First-principles data

Formula, Symmetry, System, Theory, Remark, Result
MgO, Fm-3m, "Sb on Mg's site, charge +3, no free-carrier scattering", r2SCAN + T-matrix and Boltzmann transport, this method missed its lab check on dopants that give free carriers; the defect's scattering is probably a little low, lattice heat conductivity for 1 × 10¹⁷ defects per cubic centimetre at 300 K 53.7 W/(m K); phonon heat conductivity for 1 × 10¹⁸ defects per cubic centimetre at 300 K 53.4 W/(m K); phonon contribution to the thermal conductivity at 300 K with 1 × 10¹⁹ defects per cm³ 50.7 W/(m K); κ_L at 300 K with 1 × 10²⁰ defects/cm³ 36.2 W/(m K); lattice thermal conductivity at 300 K for a defect concentration of 1 × 10²¹ cm⁻³ 14.8 W/(m K)
zinc-blende BP, F-43m, "As on P's site, neutral", r2SCAN + T-matrix and Boltzmann transport, this method missed its lab check, lattice heat conductivity for 1 × 10¹⁷ defects per cubic centimetre at 300 K 471 W/(m K); phonon heat conductivity for 1 × 10¹⁸ defects per cubic centimetre at 300 K 454 W/(m K); phonon contribution to the thermal conductivity at 300 K with 1 × 10¹⁹ defects per cm³ 367 W/(m K); κ_L at 300 K with 1 × 10²⁰ defects/cm³ 202 W/(m K); lattice thermal conductivity at 300 K for a defect concentration of 1 × 10²¹ cm⁻³ 76.4 W/(m K)
bixbyite In2O3, Ia-3, "C on O's site, charge +4, C relaxed off the site, like an interstitial beside a vacancy, no free-carrier scattering", PBEsol (partly with r2SCAN force constants) + T-matrix and Boltzmann transport, "the same calculation in r2SCAN missed its lab check on dopants that give free carriers; the defect's scattering is probably a little low; the change in the bonds probably reaches beyond the atoms calculated; rough, as it's largely extrapolated to long waves; rough, as an atom is too loosely held to be harmonic", lattice thermal conductivity at 300 K for a defect concentration of 1 × 10²¹ cm⁻³ 3.94 W/(m K)
zinc-blende GaP, F-43m, "Co on Ga's site, charge -1, 3 unpaired electrons, no free-carrier scattering", PBEsol (partly with r2SCAN force constants) + T-matrix and Boltzmann transport, the same calculation in r2SCAN missed its lab check on dopants that give free carriers; the defect's scattering is probably a little low; leaves out scattering by the defect's spin or reorientation; the change in the bonds probably reaches beyond the atoms calculated, lattice heat conductivity for 1 × 10¹⁷ defects per cubic centimetre at 300 K 96.9 W/(m K); phonon heat conductivity for 1 × 10¹⁸ defects per cubic centimetre at 300 K 96.6 W/(m K); phonon contribution to the thermal conductivity at 300 K with 1 × 10¹⁹ defects per cm³ 94.0 W/(m K); κ_L at 300 K with 1 × 10²⁰ defects/cm³ 77.2 W/(m K); lattice thermal conductivity at 300 K for a defect concentration of 1 × 10²¹ cm⁻³ 41.5 W/(m K)
4H-SiC, P63mc, "interstitial H, 4H polytype, charge +1, no free-carrier scattering, 1e20 defects/cm³, averaged over directions", PBEsol (partly with r2SCAN force constants) + T-matrix and Boltzmann transport, "the same calculation in r2SCAN missed its lab check on dopants that give free carriers; the defect's scattering is probably a little low; rough, as an atom is too loosely held to be harmonic; rough, as it relaxed to another structure than r2SCAN's; that move may be an artifact of one k-point; rough, as its distortion may be an artifact of one k-point", κ_lat at 300 K with defect-induced IFC changes alone (defect mass set to zero) 305 W/(m K)
alpha-Al2O3, R-3c, "P_{O} center, defect charge +5, off-center P resembling an interstitial next to a vacancy, scattering by free carriers excluded, mean over crystal directions", r2SCAN + T-matrix and Boltzmann transport, this method missed its lab check on dopants that give free carriers; the defect's scattering is probably a little low, lattice heat conductivity for 1 × 10¹⁷ defects per cubic centimetre at 300 K 39.5 W/(m K); phonon heat conductivity for 1 × 10¹⁸ defects per cubic centimetre at 300 K 39.1 W/(m K); phonon contribution to the thermal conductivity at 300 K with 1 × 10¹⁹ defects per cm³ 36.2 W/(m K); κ_L at 300 K with 1 × 10²⁰ defects/cm³ 23.8 W/(m K); lattice thermal conductivity at 300 K for a defect concentration of 1 × 10²¹ cm⁻³ 10.7 W/(m K)
alpha-Ga2O3, R-3c, "Sn on Ga's site, charge +1, no free-carrier scattering, 1e20 defects/cm³, averaged over directions", PBEsol (partly with r2SCAN force constants) + T-matrix and Boltzmann transport, the same calculation in r2SCAN missed its lab check on dopants that give free carriers; the defect's scattering is probably a little low, "κ_L (300 K, defect IFC perturbation only) 14.9 W/(m K)"
C, Fd-3m, "Si_{i} center, charge-neutral, N↑ − N↓ = 2", r2SCAN + T-matrix and Boltzmann transport, "this method missed its lab check; leaves out scattering by the defect's spin or reorientation; rough, as it's largely extrapolated to long waves", lattice thermal conductivity at 300 K for a defect concentration of 1 × 10²¹ cm⁻³ 178 W/(m K)